{"formula": "NiBaO₂", "sg": "P3₁21, #152", "case": "ion: O, by: vacancy, directions: 3", "xc": "a learned potential (on structures that it relaxed and DFT didn't)", "Em(V_O) for 3D percolation (MLIP) [eV]": 0.71}
{"formula": "La₅N₄H", "sg": "C2/m, #12", "xc": "DFT-r2SCAN", "bulk modulus K [GPa]": 96}
{"formula": "Al₆Pt₂Co", "sg": "Immm, #71", "xc": "DFT-r2SCAN", "magnetic moment [Bohr magnetons per atom]": 0.00}
{"formula": "(10-14) AlSc₃O₆ surface", "sg": "R3, #146", "xc": "DFT-r2SCAN", "E_surf [J/m^2]": 1.69}
{"formula": "Nb₃ScO₆", "sg": "P6₃22, #182", "xc": "r2SCAN0", "cell volume per atom [Å^3/atom]": 11.7}
{"formula": "Th₂N₂Te", "sg": "I4/mmm, #139", "experiment": "density 9.44 g/cm³ (U2N2Sb type, X-ray density, X-ray diffraction)", "xc": "HSEsol", "calculated minimum direct energy gap [eV]": 2.30, "calculated Eg^SOC [eV]": 1.95, "theoretical density [g/cc]": 9.63, "decomposition energy ΔEd (compound minus competing phases) [meV/atom]": -365}
{"formula": "ScCl₂", "sg": "P6₃/mmc, #194", "xc": "r2SCAN+D4", "remark": "the magnetic order is undecided", "magnetic moment [Bohr magnetons per atom]": 0.00}
{"formula": "(110) BeZn₂S₃ surface", "sg": "Cmc2₁, #36", "xc": "r2SCAN+rVV10", "ionization potential [eV]": 6.65}